Calculated properties

formula & space group & system & functional & result \\
\hline
β-Si3N4 & - & N_i^{×}, 28-atom host supercell & DFT-PBE & total spin magnetic moment of the cell 1 μ_B; maximum site-projected spin moment 0.291 μ_B \\
Ge3Sn2SiN8 & Pm & - & vdW-DF-C09 & formation enthalpy -0.3 eV/atom \\
Mo2W2S5Se3 & P3m1 & v_Mo^{×} (site 2 of 2), 36-atom supercell, referenced to the pure elements & PET-OMat-S+D3(BJ) (machine-learned potential) & defect formation enthalpy ΔH_f 5.4 eV \\
LiAsSe2 & Cc & (010) surface, 8.1 Å film & PBE0@PBE & electron affinity (EA) 4.1 eV \\